DFT results

alpha-Al2O3, Ge_Al center, charge -3, Ge relaxed off the site, no free-carrier scattering, 1e20 defects/cm³, averaged over directions / PBEsol (partly with r2SCAN force constants) + T-matrix and Boltzmann transport (remark: the same calculation in r2SCAN missed its lab check on dopants that give free carriers; the defect's scattering is probably a little low; may not be converged in the phonon mesh) / phonon thermal conductivity at 200 K 30.3 W/m-K / phonon thermal conductivity at 400 K 16.6 W/m-K / phonon thermal conductivity at 600 K 12.1 W/m-K
c-BN, In_B center, neutral, 1e20 defects/cm³ / HSE06 (partly with r2SCAN force constants) + T-matrix and Boltzmann transport (remark: the same calculation in r2SCAN missed its lab check; from a small supercell, whose images affect the defect strongly) / phonon thermal conductivity at 200 K 398 W/m-K / phonon thermal conductivity at 400 K 301 W/m-K / phonon thermal conductivity at 600 K 266 W/m-K
4H-SiC, vanadium incorporated on the carbon sublattice, 4H polytype, quasi-cubic (k) C site, neutral, 3 unpaired electrons, V relaxed off the site, like an interstitial beside a vacancy, 1e20 defects/cm³, averaged over directions / HSE06 (partly with r2SCAN force constants) + T-matrix and Boltzmann transport (remark: the same calculation in r2SCAN missed its lab check; leaves out scattering by the defect's spin or reorientation; from a small supercell, whose images affect the defect strongly) / phonon thermal conductivity at 200 K 313 W/m-K / phonon thermal conductivity at 400 K 133 W/m-K / phonon thermal conductivity at 600 K 91.3 W/m-K
ZnInGaO4 [R3m, No. 160], Si_Ga center, ordered model, charge +1, no free-carrier scattering, 1e20 defects/cm³, averaged over directions / r2SCAN + T-matrix and Boltzmann transport (remark: this method missed its lab check on dopants that give free carriers; the defect's scattering is probably a little low; the real, disordered material conducts heat much less well) / phonon thermal conductivity at 200 K 40.0 W/m-K / phonon thermal conductivity at 400 K 16.5 W/m-K / phonon thermal conductivity at 600 K 10.5 W/m-K